First-principles data

1. C54 TiGe₂ (space group Fddd), (3 1 1)-oriented surface: GGA-PBEsol work function Φ 4.29 eV
2. monoclinic PtIn intermetallic (space group C2/m), (0 1 0)-oriented surface: r²SCAN work function Φ 4.59 eV
3. orthorhombic ScC (scandium carbide) (space group Pnma), (0 0 1)-oriented surface: r²SCAN work function Φ 3.46 eV
4. Ba2CuS3 (space group Immm), (001) surface: r2SCAN+rVV10 work function Φ 3.09 eV
5. La6(OH)As5F (space group P2/m), (001) surface: r2SCAN+D4 work function Φ 1.56 eV
6. tetragonal SrCu₂Al₂ intermetallic (space group I4/mmm), (1 1 4)-oriented surface: r²SCAN work function Φ 3.28 eV
7. triclinic Pd₁₃Si₂ (palladium silicide) (space group P1̄), (0 2 3)-oriented surface: r²SCAN work function Φ 5.01 eV
8. cubic Nb₆CuTe (niobium copper telluride) (space group Pm3̄), (1 0 0)-oriented surface: r²SCAN work function Φ 3.83 eV
9. trigonal Cu₆BN (space group P3̄m1), (0001)-oriented surface: r²SCAN work function Φ 4.14 eV
10. tetragonal Zr₅Ge₄ (zirconium germanide) (space group P4₁2₁2), (2 1 0)-oriented surface: r²SCAN work function Φ 3.80 eV
11. monoclinic NbS₃ (niobium sulfide) (space group P2₁/m), (1 0 2̄)-oriented surface: r2SCAN+rVV10 work function Φ 4.37 eV
12. orthorhombic LuSc₂Ge₃ (lutetium scandium germanide) (space group Cmcm), (1 1 3)-oriented surface: r²SCAN work function Φ 4.08 eV
13. LaTi3NbN5 (space group Pmmn), (103) surface: GGA-PBEsol work function Φ 2.85 eV
14. orthorhombic Sc₂Hf₃Ge₄ (scandium hafnium germanide) (space group Pnma), (0 1 0)-oriented surface: r²SCAN work function Φ 4.81 eV
15. tetragonal Lu₄Pd₃ intermetallic (space group I4/mmm), (1 0 5)-oriented surface: r²SCAN work function Φ 3.49 eV
16. trigonal KHf₂As₃ (potassium hafnium arsenide) (space group P3̄m1), (011̄3)-oriented surface: r2SCAN+rVV10 work function Φ 3.45 eV